crystal & case & theory & remark & result \\
\hline
clean Si(111)-2×2 with adatoms & band of the Si-H stretch of SiH bonded to four Si (one mode per cell) at the reacting site after the step SiH3CH3(g) → SiH2CH3* + H* (at an adatom and the nearest rest atom (bare Si and bare Si)), 1.5 nm² surface cell & DFT (PBEsol) & not checked against measurements; the product may have lower forms; rough, from few k-points & total in-plane IR intensity per cell (both components added) 2.1 km/mol \\
α-cristobalite SiO2(101) with 4.9 single silanols per nm² & band of the O-H stretch of weakly hydrogen-bonded OH bonded to Si (2 modes per cell) at the reacting site before the step O-H* + SiMe2(NMe2)2 → O-SiMe(NMe2)2* + CH4, 1.6 nm² cell & r2SCAN+rVV10 & not checked against measurements & infrared intensity I⊥ (per cell, field perpendicular to the surface plane) 35 km/mol \\